First-principles data

r²SCAN run on MoTiS4 in P-4m2 finished: net magnetic moment = 0.33 μB/atom
r²SCAN run on CoZnO2 in Cm finished: net magnetic moment = 0.00 μB/atom
vdW-DF run on cubic CaVO3 in Pm-3m (remark: doubtful) finished: net magnetic moment = 0.08 μB/atom
r²SCAN run on FeLiOS in P4/nmm (remark: not the ground state) finished: net magnetic moment = 1.25 μB/atom
r²SCAN run on cesium manganese triiodide in P63/mmc finished: net magnetic moment = 0.00 μB/atom
LDA run on Cd2MnO4 in Fmmm, under 5 GPa finished: net magnetic moment = 0.00 μB/atom
PBE run on Ni2ZnSn6 in P4/mbm finished: net magnetic moment = 0.00 μB/atom
revPBE run on HfMoWTiO8 in Pmmm finished: net magnetic moment = 0.22 μB/atom